Calculated properties

Calculations on a surface Ir atom (bonded to 9 Ir, and to 2 C of the adsorbate; 1.0 Å below the adsorbate-free surface's top heavy atom) beside intact adsorbed C2H4 on Ir(111)-(2×2) with 0.25 ML of O in fcc sites (surface coverage 0.98 nm⁻²) with RPBE ΔSCF on r2SCAN+rVV10 geometries yield an Ir 4f7/2 core-level binding energy relative to EF (calibrated against one experimental peak) of 60.51 eV and an Ir 4f7/2 CLS relative to the substrate component of -0.30 eV.